Simulation summary

The (11-20) surface plane of Cd2ZnSe3 (cadmium zinc selenide) [#156] (6.3 Å thin film) was studied in r2SCAN+rVV10, where its surface energy γ equals 0.49 J m⁻². The (11-20) surface of Sc2C [P-3m1] (9.9 Å film) was studied in r2SCAN, where its surface energy γ equals 1.70 J m⁻².